When Zn4Cu2IrRh (P4/mmm) is calculated with r2SCAN, the net magnetization is 0.00 μB/atom.
When CuBr2 (copper dibromide) (I-42d) is calculated with r²SCAN+rVV10, the net magnetization is 0.00 μB/atom.
We ran PBE on perovskite VRbF3 and found that its net magnetization is 0.00 μB/atom.
When Ca2Ag2Pb (Immm) is calculated with r2SCAN, the net magnetization is 0.00 μB/atom.
We ran r2SCAN on PdRhF6 (R-3) and found that its net magnetization is 0.00 μB/atom.
When TlNa5S4 (I-42d) is calculated with r2SCAN, the net magnetization is 0.00 μB/atom.
When Cd2P3I (C2/c) is calculated with PBE, the net magnetization is 0.00 μB/atom.
When KLaMg4P4 (P2/c) is calculated with r2SCAN, the net magnetization is 0.00 μB/atom.
When TaI3Cl2 (P-1) is calculated with r²SCAN+rVV10, the net magnetization is 0.00 μB/atom.
When NbI3Br2 (P6_3/mmc) is calculated with optB86b-vdW, the net magnetization is 0.00 μB/atom.
When PtMnCl6 (Fm-3m) is calculated with r2SCAN, the net magnetization is 0.00 μB/atom.
We ran r²SCAN+rVV10 on BaAg4CsTe4 (P4/mmm) and found that its net magnetization is 0.00 μB/atom.
When Ir2CoFe (P2/m) is calculated with r2SCAN, the net magnetization is 0.00 μB/atom.
When AuKCO3 (Cmmm) is calculated with HSE06+D3, the net magnetization is 0.00 μB/atom.
We ran r2SCAN on PdAg2Cl6 (C2/m) and found that its net magnetization is 0.00 μB/atom.
When HfScLaO5 (C2/c) is calculated with PBE, the net magnetization is 0.00 μB/atom.
When KN3 (P2/m) is calculated with r2SCAN, the net magnetization is 0.00 μB/atom.
We ran r2SCAN on MnLiSe2 (P-3m1) (remark: the magnetic order is undecided) and found that its net magnetization is 1.00 μB/atom.
We ran r²SCAN+U on VGa4LiO8 (C2/m) and found that its net magnetization is 0.00 μB/atom.
We ran r2SCAN on Co5H (P-3m1) and found that its net magnetization is 1.46 μB/atom.
We ran r²SCAN+U on FrFeF3 (C2/c) (remark: the magnetic order is undecided) and found that its net magnetization is 0.80 μB/atom.
We ran r2SCAN on Cs2LiScBr6 (Fm-3m) and found that its net magnetization is 0.00 μB/atom.
When La2Pt3Pb2Bi2 (P-4m2) is calculated with r²SCAN+rVV10, the net magnetization is 0.00 μB/atom.
When TiRb2SiO5 (Cm) is calculated with r2SCAN, the net magnetization is 0.00 μB/atom.